HSE06 hybrid DFT run on trigonal N3 Sc1 Ti2 [P3̄m1] finished: energy of formation = -1.93 eV per atom
r2SCAN meta-GGA run on trigonal Al2 O1 Se3 Tl2 [P3m1] finished: energy of formation = -0.90 eV per atom
AM05+SOC run on RuPtAl2 [P4/mmm] finished: energy of formation = -0.91 eV per atom
r2SCAN+D3(BJ)-ATM run on monoclinic Ge1 O6 Si2 [Cc] (remark: doubtful: it includes the strain energy of another functional's geometry) finished: energy of formation = -2.61 eV per atom
r2SCAN meta-GGA run on monoclinic Al2 Au1 Mg4 Pt3 [C2] finished: energy of formation = -0.81 eV per atom
MACE-MPA-0 (machine-learned potential) run on tetragonal Ag1 Pd3 Ti2 [P4mm] finished: energy of formation = -0.50 eV per atom
r2SCAN meta-GGA run on rhombohedral Ba1 O8 Pt4 [R3̄m] finished: energy of formation = -0.83 eV per atom
SG4 run on cubic B3 Ca4 N6 Na1 [Im3̄m] finished: energy of formation = -1.04 eV per atom
DFT-LDA run on monoclinic Cd2 Li2 Rb2 S1 Se3 [C2] (remark: doubtful: it includes the strain energy of another functional's geometry) finished: energy of formation = -1.06 eV per atom
PET-MAD-S 1.6 (machine-learned potential) run on trigonal Ru1 Ta2 [P3̄m1] finished: energy of formation = -0.28 eV per atom
GGA-PBEsol run on Mg4LaZn3 [P4/mmm] finished: energy of formation = -0.12 eV per atom
optPBE-vdW run on rhombohedral Al3 B2 N3 P2 [R3m] finished: energy of formation = -0.59 eV per atom
RPA@r2SCAN run on RbNbO3 [R3m] finished: energy of formation = -2.64 eV per atom
r2SCAN+D4 run on rhombohedral As3 Ga2 In2 Sb1 [R3m] finished: energy of formation = -0.33 eV per atom
r2SCAN meta-GGA run on hexagonal Ba1 I1 N1 Sr1 [P6̄m2] finished: energy of formation = -1.36 eV per atom
r2SCAN meta-GGA run on rhombohedral Al3 Lu4 N7 [R3m] finished: energy of formation = -1.61 eV per atom